r²SCAN run on AlIn2Zr (I4/mmm, tetragonal), with the lattice vectors of ZrIn2Ga finished: electron-phonon resistivity at 300 K = 11 μΩ·cm
HSE run on Ga4SbP3 (P-43m, cubic) finished: calculated bandgap energy = 1.1 eV